The (11-20) surface of Li2TaNbO6 in R-3 (5.2 Å film) was studied in PBE, where its ionisation energy equals 6.64 eV.